First-principles data

## (110) Al5NiPt2Ru2 surface in P4/mmm, slab thickness = 4.3 Å
DFT-HSE06 results
work function φ: 4.9 eV

## (100) Au5SrZn surface in I-4m2, slab thickness = 7.1 Å
DFT-PBEsol results
work function φ: 4.6 eV

## (11-20) AlN2SiTi4 surface in P-6m2, slab thickness = 4.4 Å
DFT-HSE06 results
work function φ: 3.4 eV

## Ti5WRu6 in Immm, (001) surface, 19.4 Å film
DFT-HSE06 results
work function φ: 4.7 eV

## (100) Al3Ir surface in Pnma, slab thickness = 10.6 Å
DFT-PBEsol results
work function φ: 4.9 eV

## (100) CaGe2PdPt surface in P4/nmm, slab thickness = 8.6 Å
DFT-HSE06 results
work function φ: 4.1 eV

## (110) MoNTa surface in P4/nmm, slab thickness = 10.8 Å
r²SCAN+SOC results
work function φ: 3.8 eV

## Ca4Ga2Al in R-3m, (10-11) surface, 4.4 Å film
DFT (LDA) results
work function φ: 2.6 eV

## AuInPd2Sn2, slab cut parallel to the (10-10) plane, ~12 Å thick, indexed on the ordered crystal's axes, outermost Sn replaced by Cu
DFT-PBEsol results
work function φ: 4.6 eV

## Ta3V in Fm-3m, (110) surface, 4.5 Å film
DFT-PBEsol results
work function φ: 4.6 eV

## (11-20) BaSnZn surface in P6_3/mmc, slab thickness = 7.0 Å
GAM results
work function φ: 3.3 eV

## NbWS4 in Cm, sheet, 2 layers
rev-vdW-DF2 results
work function φ: 6.2 eV

## Y2Zr2N3 in C2/m, (001) surface, 11.1 Å film
DFT-PBEsol results
work function φ: 3.5 eV

## Al5Cu4Rh, slab cut parallel to the (110) plane, approximately 9 Å thick, {310} in cubic notation, with cobalt replacing the outermost copper
DFT-HSE06 results
remark: doubtful
work function φ: 4.1 eV

## (100) Ge2La2Sc surface in P4/mbm, slab thickness = 7.5 Å
DFT (LDA) results
work function φ: 2.8 eV

## Mg6ZnIn2 in P-62m, (10-10) surface, 7.0 Å film
DFT-r2SCAN results
work function φ: 4.0 eV

## (110) AuMgPdY surface in F-43m, slab thickness = 9.6 Å
DFT-PBEsol results
work function φ: 3.4 eV

## (11-20) Co3Ni2Pd surface in P3m1, slab thickness = 5.1 Å
r²SCAN+rVV10 results
work function φ: 4.5 eV

## RhNiCu2 in R-3m, (11-20) surface, 7.7 Å film
MS-B86bl results
work function φ: 4.2 eV

## LaPd2Ga in R-3m, (11-20) surface, 8.8 Å film
rev-vdW-DF2 results
work function φ: 3.9 eV

## (100) Fe3Ni2Pt surface in Cmmm, slab thickness = 5.4 Å
DFT (LDA) results
work function φ: 4.9 eV

## Sr2Cu2Zn in Immm, (100) surface, 8.5 Å film
DFT-r2SCAN results
work function φ: 2.6 eV

## (11-20) MoNNb surface in P3m1, slab thickness = 7.7 Å
DFT-HSE06 results
remark: doubtful
work function φ: 3.6 eV

## LaH2Cl, neutral La vacancy in a sheet, 72-atom cell
r²SCAN+D3(BJ) results
remark: doubtful: the cell's symmetry or starting geometry may have kept it from a lower structure
work function φ: 5.1 eV

## (110) C3Hf4N surface in P4/mmm, slab thickness = 11.4 Å
DFT-r2SCAN results
work function φ: 3.4 eV

## (0001) Co3Hf2Sc2 surface in R-3m, slab thickness = 14.0 Å
DFT-r2SCAN results
work function φ: 2.9 eV

## (110) Ir3Rh2 surface in I4/mmm, slab thickness = 7.6 Å
r²SCAN+SOC results
work function φ: 5.4 eV

## Se2Ta, Te dopant on a Se site (Te_Se) in a sheet, 1-in-24 replacement
BEEF-vdW results
work function φ: 5.6 eV

## AgCu2Sn4 in R-3m, (10-11) surface, 7.4 Å film
SOGGA results
work function φ: 4.1 eV

## (001) Ni3P surface in Cmcm, slab thickness = 6.6 Å
DFT-HSE06 results
work function φ: 3.9 eV

## NiAlGe in F-43m, (110) surface, 7.9 Å film
DFT-HSE06 results
work function φ: 4.9 eV

## (001) LaO surface in I-43m, slab thickness = 11.1 Å
r²SCAN+D3(BJ)-ATM results
work function φ: 2.4 eV